{"formula": "methylated amorphous SiO₂ with 2.8 Si-CH₃/nm² and 1.4 OH/nm² (model of SiOCH)", "case": "reaction [C2H3O2]* + RuCpEt(CO)2 → [C2H3O2]Ru(C5H5)Et(CO)* + CO (RuCpEt(CO)2 = dicarbonyl(cyclopentadienyl)(ethyl)ruthenium) at a full inhibitor layer of acetic acid (bound by AcOH + OH* → C2H3O2* + H2O; 0.7 per nm²), lateral cell area 1.45 nm², under 10 Pa of gas", "xc": "transition-state theory on rev-vdW-DF2//r²SCAN+rVV10", "remark": "not checked against measurements; an unconfirmed saddle; one patch of a glass that a learned potential made; the slab may have a lower form; with estimated vibrations", "log10(net TOF / s⁻¹) at 150 °C, without competing reactions": -25.3, "log10(net TOF / s⁻¹) at 250 °C, without competing reactions": -20.8, "log10(net TOF / s⁻¹) at 350 °C, without competing reactions": -17.7}